Calculated properties

Q: What does SCAN+rVV10 give for mercury manganese chloride (HgMnCl6) (space group C2/m, #12)?
A: The formation energy per atom is -1.0 eV/atom.

Q: What does r2SCAN+D3(BJ) give for HfTiSe4 (space group Cm)?
A: The formation energy per atom is -1.4 eV/atom.

Task: estimate the PET-OMat-S (machine-learned potential) result for Ta4Pt5 (space group I4/mmm).
Answer: formation energy per atom -0.5 eV/atom

Task: estimate the MACE-MPA-0 (machine-learned potential) result for intermetallic Al2Au2Sn (space group P3m1, #156).
Answer: formation energy per atom -0.1 eV/atom

Q: What does LDA give for intermetallic CrPt9Cu2 (space group P4/mmm, #123) (remark: doubtful: it includes the strain energy of another functional's geometry)?
A: The formation energy per atom is -0.1 eV/atom.

Q: What does MACE-MPA-0 (machine-learned potential) give for barium calcium aluminum oxide (BaCaAl2O5) (space group Cm, #8)?
A: The formation energy per atom is -3.0 eV/atom.

Task: estimate the BEEF-vdW result for Cs2CoSeSF (space group Cm, #8) (remark: doubtful: it includes the strain energy of another functional's geometry).
Answer: formation energy per atom -1.2 eV/atom

Q: What does r2SCAN+D3(BJ) give for VReSe3Te (space group Pm, #6)?
A: The formation energy per atom is -0.5 eV/atom.

Task: estimate the AM05 result for SbTe (space group Fm-3m, #225).
Answer: formation energy per atom 0.0 eV/atom

Q: What does MS0 give for hexagonal ZrO (space group P-62m)?
A: The formation energy per atom is -2.8 eV/atom.

Task: estimate the HSE06 result for ordered Zn0.5Mg0.5Se (space group Cm, #8) (Cm-type ordering).
Answer: formation energy per atom -1.1 eV/atom

Task: estimate the LDA result for Ba4AsCl5 (space group Immm, #71) (remark: doubtful: it includes the strain energy of another functional's geometry).
Answer: formation energy per atom -2.4 eV/atom

Q: What does OFR2 give for SrLa2Te2F4 (space group I4/mmm, #139)?
A: The formation energy per atom is -3.2 eV/atom.

Q: What does PET-OMAD-S (machine-learned potential) give for BaCdGeS4 (space group P21/m, #11)?
A: The formation energy per atom is -0.9 eV/atom.

Q: What does SOGGA give for Pb2Sn4MgCdTe8 (space group Fmmm, #69)?
A: The formation energy per atom is -0.4 eV/atom.

Q: What does r2SCAN give for strontium niobium boride (SrNbB4) (space group P6/mmm, #191)?
A: The formation energy per atom is -0.4 eV/atom.